DFT results

Q: What does TASK give for the (110) surface of Sr2PtH6 [Cmce] (7.7 Å film)?
A: The valence band maximum below the vacuum level is 3.89 eV.

Q: What does SevenNet-l3i5 (machine-learned potential) give for Tl substituting for Hg in AgHg2GaTe4 [I-42m] (1 in 8)?
A: The ΔE<sub>sub</sub> is 0.09 eV.